Calculated properties

Within PBE+D3(BJ), Nb_Cr in chromium trioxide (CrO₃) (space group Ama2, no. 40) (1 out of 8) is found to have a net spin moment of the cell of 1 μB and a largest spin moment on one atom of 0.539 μB.
A neutral N vacancy (next to 4 Si) in GeSi5N8 (space group R-3m) (28-atom cell) was studied in PBE (remark: doubtful: the moment doesn't fit the electron count, so bands are partly filled on this k-mesh), where its net spin moment of the cell equals 0.618 μB and its largest spin moment on one atom equals 0.058 μB.
Within PBE, Si_P (site 3 of 4) in SnGeP₄O₁₄ (space group P1, no. 1) (Si doping level: 12.5%) is found to have a net spin moment of the cell of 1 μB and a largest spin moment on one atom of 0.132 μB.
Neutral V_N (site 1 of 8) in SnGe₃Si₂N₈ (space group Pm, no. 6) (28-atom host supercell) was studied in LAK, where its net spin moment of the cell equals 1 μB and its largest spin moment on one atom equals 0.205 μB.